| Crystal | Space group | System | Theory | Largest spin moment on one atom [μB] |
|---|---|---|---|---|
| RhCuF<sub>6</sub> | C2/m | C2/m-type order, 100% pairs of dissimilar atoms | r²SCAN+rVV10 | 0.824 |